First-principles data

- non-crystalline InGaZnO₄, O atom (bonded to 2 In, 1 Ga and 1 Zn; 2.69 Å from the defect) at an O vacancy holding one H (charge -1; as H on metal; the missing O was bonded to 2 In and 2 Zn; nearest metals In at 2.0 Å, Zn at 2.0 Å, In at 2.5 Å, Zn at 2.8 Å and Ga at 3.6 Å): LAK on r²SCAN geometries (remark: such values missed their lab check; a learned potential made the glass; it may ionize in a larger cell; metals trap two of the electrons, and in HSE06 such forms are almost never as stable as charge +1) NQCC C_Q for ¹⁷O 4.41 MHz